Computed values

| compound | space group | system | theory | result |
|---|---|---|---|---|
| Ba3Ag4Sn2(001) surface | C2/m | 9.3 Å film | PBEsol | work function 3.54 eV |
| Ga3AlNP3 | R3m | - | r²SCAN | lattice constant a 3.706 Å; lattice constant c 37.04 Å |
| Mg4NiCu | P4/mcc | (101) surface, 6.0 Å film | r²SCAN | density of states within about 0.2 eV of the Fermi level 0.550 states/eV per atom |
| NdAlH6 | R-3m | - | HSE06 | largest spin moment on one atom 2.843 μB |